Computed values

[r2SCAN] Sr2SnO2SeS (Cm, monoclinic), +1% biaxial strain in the (100) plane: lattice constant a = 12.13 Å, lattice parameter b = 3.930 Å, c-axis length = 7.243 Å, ρ_calc = 4.925 g/cm3, mean nearest-neighbour distance = 2.326 Å, minimum distance from Sn to its nearest neighbors = 1.981 Å
[r2SCAN] Zn4InGaO7 (P6_3/mmc, hexagonal), -1.2% biaxial strain in the (0001) plane (remark: without LO-TO splitting): maximum zone-center phonon frequency (no LO-TO splitting) = 644 cm⁻¹
[PBEsol] Cs2RbSbF6 (R3, rhombohedral): formation energy from the elements = -2.62 eV atom⁻¹
[HSE06] ordered In0.25Ga0.75Sb (R3m, rhombohedral): calculated Eg (direct) = 0.341 eV; vs lab value: In0.25Ga0.75Sb (alloy, F-43m): band gap = 0.5 eV (polycrystal, 300 K, electrical and optical)